1. Fe₂CoPt₂ (No. 12): DFT-r2SCAN saturation magnetization 1.52 T, P(EF) -49 %
2. Mg₅Cu₃ (No. 123): DFT-r2SCAN spectral extent of optical hyperbolicity 0.00 eV, interband ε2 averaged over 800–2500 nm 27